Q: What does r2SCAN+rVV10 give for C₅H₆ClNO₄S₂ (P2₁/c, monoclinic)?
A: The electrons per atom (filled shells, N 2p) is 3.8, the band centre from the valence band top (filled shells, N 2p) is -5.66 eV, the electrons per atom (filled shells, S 3p) is 3.8, the band centre from the valence band top (filled shells, S 3p) is -2.28 eV, the electrons per atom (filled shells, Cl 3p) is 5.1 and the band centre from the valence band top (filled shells, Cl 3p) is -2.34 eV.

Q: What does r²SCAN give for Tl4Zn3F10 (I4/mmm)?
A: The electrons per atom (filled shells, F 2p) is 5.7 and the band centre from the valence band top (filled shells, F 2p) is -3.05 eV.

Task: estimate the r2SCAN+rVV10 result for PuBr₂Cl₄ (C2/m, monoclinic).
Answer: electrons per atom (filled shells, Pu 6d) 2.1, electrons per atom (filled shells, Pu 5f) 5.0, band centre from the valence band top (filled shells, Pu 5f) -2.05 eV, electrons per atom (filled shells, Br 4p) 5.0, band centre from the valence band top (filled shells, Br 4p) -2.07 eV and electrons per atom (filled shells, Cl 3p) 5.2

Q: What does r2SCAN+U give for La₅MnOs₃O₁₆ (P-1, triclinic)?
A: The electrons per atom (filled shells, Os 5d) is 5.3, the band centre from the valence band top (filled shells, Os 5d) is -4.74 eV, the electrons per atom (filled shells, O 2p) is 4.8 and the band centre from the valence band top (filled shells, O 2p) is -3.66 eV.

Task: estimate the r²SCAN result for Ba₈In₂Ga (C2/m, monoclinic).
Answer: electrons per atom (filled shells, Ga 4s) 1.7, band centre from the Fermi level (filled shells, Ga 4s) -5.40 eV, electrons per atom (filled shells, Ga 4p) 3.4 and band centre from the Fermi level (filled shells, Ga 4p) -0.83 eV

Task: estimate the r2SCAN+rVV10 result for Cs₄SrGe₃Se₉ (R3, rhombohedral).
Answer: electrons per atom (filled shells, Cs 5p) 6.0, band centre from the valence band top (filled shells, Cs 5p) -7.82 eV, electrons per atom (filled shells, Ge 4s) 1.3, band centre from the valence band top (filled shells, Ge 4s) -9.07 eV, electrons per atom (filled shells, Ge 4p) 2.3 and electrons per atom (filled shells, Se 4p) 4.8

Task: estimate the r2SCAN+rVV10 result for C₁₂H₁₄N₆O (Cc, monoclinic).
Answer: electrons per atom (filled shells, C 2p) 2.8, band centre from the valence band top (filled shells, C 2p) -4.49 eV, electrons per atom (filled shells, H 1s) 0.7, band centre from the valence band top (filled shells, H 1s) -5.80 eV, electrons per atom (filled shells, O 2p) 4.4 and band centre from the valence band top (filled shells, O 2p) -3.49 eV

Q: What does r2SCAN+rVV10 give for C₁₂H₃₂Se₂Si₄ (P-1, triclinic)?
A: The electrons per atom (filled shells, Si 3p) is 2.2, the electrons per atom (filled shells, C 2p) is 3.6, the band centre from the valence band top (filled shells, C 2p) is -4.90 eV, the electrons per atom (filled shells, H 1s) is 0.6, the band centre from the valence band top (filled shells, H 1s) is -5.37 eV and the electrons per atom (filled shells, Se 4p) is 4.1.

Task: estimate the r²SCAN result for YFe₃Ga₂ (P6/mmm, hexagonal).
Answer: electrons per atom (filled shells, Y 4d) 2.2, band centre from the Fermi level (filled shells, Y 4d) -2.25 eV, electrons per atom (filled shells, Fe 3d) 6.7, band centre from the Fermi level (filled shells, Fe 3d) -2.33 eV, electrons per atom (filled shells, Ga 4s) 1.2 and band centre from the Fermi level (filled shells, Ga 4s) -7.03 eV

Task: estimate the r²SCAN result for Sc4Pd2AuGa (R-3m).
Answer: electrons per atom (filled shells, Sc 3d) 1.8, band centre from the Fermi level (filled shells, Sc 3d) -2.26 eV, electrons per atom (filled shells, Pd 4d) 9.3, band centre from the Fermi level (filled shells, Pd 4d) -3.52 eV, electrons per atom (filled shells, Au 5d) 9.6 and band centre from the Fermi level (filled shells, Au 5d) -5.54 eV

Q: What does r²SCAN give for La₂IrAl₈ (P4/mmm, tetragonal)?
A: The electrons per atom (filled shells, Al 3p) is 1.9 and the band centre from the Fermi level (filled shells, Al 3p) is -3.12 eV.

Task: estimate the r2SCAN+rVV10 result for C₁₅H₁₅NO₂ (P-1, triclinic).
Answer: electrons per atom (filled shells, C 2p) 2.7, band centre from the valence band top (filled shells, C 2p) -5.42 eV, electrons per atom (filled shells, H 1s) 0.6, band centre from the valence band top (filled shells, H 1s) -6.17 eV, electrons per atom (filled shells, O 2p) 4.7 and band centre from the valence band top (filled shells, O 2p) -4.47 eV

Task: estimate the r2SCAN+rVV10 result for RbAgSrI4 (P21/m).
Answer: electrons per atom (filled shells, Rb 4p) 6.0, band centre from the valence band top (filled shells, Rb 4p) -10.49 eV, electrons per atom (filled shells, Ag 4d) 9.9, band centre from the valence band top (filled shells, Ag 4d) -2.83 eV, electrons per atom (filled shells, I 5p) 5.6 and band centre from the valence band top (filled shells, I 5p) -1.68 eV

Q: What does r²SCAN give for Ta₁₀Ga₆B (P-31m, trigonal)?
A: The electrons per atom (filled shells, B 2p) is 2.6 and the band centre from the Fermi level (filled shells, B 2p) is -3.06 eV.

Task: estimate the r2SCAN+U result for BaCo₃O₆ (C2/m, monoclinic).
Answer: electrons per atom (filled shells, Ba 5p) 5.9, band centre from the valence band top (filled shells, Ba 5p) -11.23 eV, electrons per atom (filled shells, Co 3d) 7.1, band centre from the valence band top (filled shells, Co 3d) -2.42 eV, electrons per atom (filled shells, O 2p) 5.0 and band centre from the valence band top (filled shells, O 2p) -3.13 eV

Task: estimate the r²SCAN result for LiYOTe (P4/nmm).
Answer: electrons per atom (filled shells, Y 4d) 1.4, band centre from the valence band top (filled shells, Y 4d) -3.81 eV, electrons per atom (filled shells, O 2p) 4.9, band centre from the valence band top (filled shells, O 2p) -3.78 eV, electrons per atom (filled shells, Te 5s) 1.7 and band centre from the valence band top (filled shells, Te 5s) -10.43 eV